Crystal, Symmetry, Method, Remark, Alloy formation enthalpy from the Pmc21 parent compounds BaSc2HfO6 and BaSc2ZrO6 [meV atom⁻¹]
ordered BaSc2Hf0.5Zr0.5O6, Pm, r2SCAN, doubtful: it includes the strain energy of another functional's geometry, 0.193